Computed values

formula, case, theory, remark, result
a-ZnSnO₃, "reaction Zn-O + H2O → Zn-OH + H-O of one molecule with one Zn-O bond, one 2.06 Å bond picked as representative, attacked Zn with 5 O and leaving O with 2 Sn + 2 Zn at 104°/109°/110° to the bond, unexposed site", r2SCAN+rVV10, a learned potential made the glass, net Bader charge of the zinc atom under attack 1.31 e; Bader charge on the leaving O atom -1.28 e
a-InGaZnO₄, "reaction Zn-O + HBr → Zn-Br + H-O of one molecule with one Zn-O bond, at one 1.97 Å bond picked for a low product, with the attacked Zn bonded to 4 O, and the leaving O to 2 Zn and 2 In at angles of 84°, 113° and 166° to the bond, in the product", r2SCAN+rVV10, a learned potential made the glass; other bonds change too; the molecule falls apart with no barrier; the attacked bond doesn't fully break, net Bader charge of the zinc atom under attack 1.29 e; Bader charge on the leaving O atom -1.32 e; AIM charge on the bromine atom from the reactant molecule -0.62 e; atoms-in-molecules (AIM) net charge of the transferred hydrogen 0.64 e